{"formula": "tetragonal AlInAs2(112) [zincblende (110)] on a tetragonal ZnSnP2(110) substrate, lattice match 4", "xc": "hybrid DFT (HSE06)", "remark": "not checked against measurements", "barrier height for holes going from AlInAs2 to ZnSnP2 [eV]": 0.24, "barrier height for electrons going from ZnSnP2 to AlInAs2 [eV]": -0.07}
{"formula": "trigonal CaZn2As2(0001) on a cubic C(110) substrate", "xc": "r2SCAN+rVV10 with HSE06 band edges", "barrier height for holes going from CaZn2As2 to C [eV]": 1.07, "barrier height for electrons going from C to CaZn2As2 [eV]": -3.02}
{"formula": "GaAs1−xSbx (x = 0.0625)/InxAl1−xAs (x = 0.0625) heterojunction grown on GaAs0.8125P0.1875(001)", "xc": "HSE06 + spin-orbit coupling", "barrier height for electrons going from GaAs0.9375Sb0.0625 to In0.0625Al0.9375As [eV]": 0.059, "barrier height for holes going from GaAs0.9375Sb0.0625 to In0.0625Al0.9375As [eV]": 0.634, "calculated energy gap of GaAs0.9375Sb0.0625 [eV]": 1.168, "calculated energy gap of In0.0625Al0.9375As [eV]": 1.861}
{"formula": "P-4m2 AlInP2(112) [zincblende (110)] on I-42d MgGeAs2(110)", "xc": "r2SCAN+rVV10 with HSE06 band edges", "remark": "not checked against measurements", "barrier height for holes going from AlInP2 to MgGeAs2 [eV]": -0.35, "barrier height for electrons going from MgGeAs2 to AlInP2 [eV]": 0.33}
{"formula": "Fe in place of Ga or In at the interface of In0.25Ga0.75N on GaN(0001)", "case": "2.85×10¹⁴ per cm²", "xc": "hybrid DFT (HSE06)", "remark": "a nearly equal site gives another shift", "energy difference ΔE (Ga site in the bulk-like region of GaN minus main interfacial site) [eV]": 0.05, "ΔE vs. main interface site (Ga site, GaN atomic layer 1) [eV]": 0.04, "energy at the Ga site in the second atomic layer of In0.25Ga0.75N relative to the main interface site [eV]": 0.00, "energy difference ΔE (Ga site in the bulk-like region of In0.25Ga0.75N minus main interfacial site) [eV]": -0.02}
{"formula": "P63/mmc Zr3Al3C5(0001) on P63/mmc BN(0001)", "xc": "r2SCAN+rVV10", "remark": "this method failed a lab check: work of separation", "W_sep [J/m^2]": 0.38}
{"formula": "TiCu2Al/Ge(100) contact", "xc": "r2SCAN with HSE06 band edges", "remark": "this method failed its lab check", "n-type barrier height [eV]": 0.32, "p-type barrier height [eV]": 0.33}
{"formula": "Ni(001) on a HfO2(001) (tetragonal zirconia structure) substrate", "xc": "r2SCAN+rVV10", "interface distance d_int [Å]": 1.61}
{"formula": "monoclinic Y2SiO5(11-1) on a fcc Pd(111) substrate", "xc": "r2SCAN+rVV10", "remark": "this method missed its lab check", "film's out-of-plane static permittivity": 11.6}
{"formula": "Er5Si3/AlN(0001) contact", "xc": "r2SCAN with HSE06 band edges", "remark": "this method failed its lab check; 4f levels left out", "n-type barrier height [eV]": 2.24, "p-type barrier height [eV]": 3.37}
{"formula": "F as an interstitial at the interface of Mo(110) on 4H-SiC(0001)", "case": "1.22×10¹⁴ per cm²", "xc": "DFT (r2SCAN)", "remark": "another sort of site lies lower; the contact is strongly strained; a lone dopant may differ; an idealized interface; this method failed its lab check on Si and Ge", "relative energy of the interstitial in the interior of 4H-SiC (main interface site = 0) [eV]": 4.32, "energy difference, interfacial interstitial minus principal interface site [eV]": 0.00, "ΔE (interstitial in Mo bulk minus main interface site) [eV]": 4.23, "substitutional impurity energy in the bulk of the molybdenum, referenced to the principal interfacial site [eV]": 3.78}
{"formula": "ZrB2 on CdZnTe2(110)", "xc": "DFT (r2SCAN)", "interface energy E_int [J/m^2]": 1.76}
{"formula": "Ni3Ge/AlGaN2(000-1) contact", "xc": "DFT (r2SCAN)", "interface energy E_int [J/m^2]": 2.13}
{"formula": "fcc Au(111) on an α-SnWO4(010) substrate", "xc": "r2SCAN+rVV10", "minimum atom–atom distance between film and substrate [Å]": 2.74, "dipole potential step across the interface [eV]": 1.22}
{"formula": "BaZrO3/SrxPb1−xZrO3 (x = 0.5) heterojunction grown on BaZr0.25Hf0.75O3(001)", "xc": "a dielectric-dependent hybrid + spin-orbit coupling", "barrier height for holes going from BaZrO3 to Sr0.5Pb0.5ZrO3 [eV]": -0.974, "calculated energy gap of BaZrO3 [eV]": 5.208, "calculated energy gap of Sr0.5Pb0.5ZrO3 [eV]": 4.475}
{"formula": "RhPb/diamond(111) contact", "xc": "DFT (r2SCAN)", "interface energy E_int [J/m^2]": 3.81}
{"formula": "Ir(001) on LiF(110) (rock salt structure)", "xc": "r2SCAN+rVV10", "remark": "this method failed a lab check: a work of adhesion's change between two substrates", "W_sep [J/m^2]": 0.70, "W_adh (upper limit 2 × metal surface energy) [J/m^2]": 0.70, "angle of contact [deg]": 144}
{"formula": "R-3m SrCN2(01-12) on R-3m RbLuO2(10-11)", "xc": "r2SCAN+rVV10", "W_sep [J/m^2]": 0.63, "minimum atom–atom distance between film and substrate [Å]": 2.51, "dipole potential step across the interface [eV]": 2.65}
{"formula": "Y5Ge3/4H-SiC(000-1) contact", "xc": "DFT (r2SCAN)", "interface energy E_int [J/m^2]": 1.45}
{"formula": "Ru(0001) on a Ga2O3(0001) (corundum structure) substrate", "xc": "r2SCAN+rVV10", "interface distance d_int [Å]": 2.06}
{"formula": "Al on CdTe(001)", "xc": "DFT (r2SCAN)", "interface energy E_int [J/m^2]": 0.78}
{"formula": "trigonal Sb2Te(0001) on an orthorhombic VB(010) substrate", "xc": "r2SCAN+rVV10", "W_sep [J/m^2]": 2.34, "minimum atom–atom distance between film and substrate [Å]": 2.56, "ΔΦ (Sb2Te relative to VB) [eV]": 0.49}
{"formula": "cubic AlAs(110) on a tetragonal InGaAs2(112) [zincblende (110)] substrate", "xc": "hybrid DFT (HSE06)", "remark": "not checked against measurements", "barrier height for holes going from AlAs to InGaAs2 [eV]": -0.73, "barrier height for electrons going from InGaAs2 to AlAs [eV]": 0.66}
{"formula": "Pt substituting for Mo at the MoSi2(001)/Si(110) interface", "case": "1.59 × 10¹⁴ atoms per square centimeter", "xc": "hybrid DFT (HSE06)", "remark": "the contact is strongly strained; a lone dopant may differ; an idealized interface; the same calculation in r2SCAN failed its lab check", "segregation energy E_seg from the MoSi2 interior [eV]": -1.56}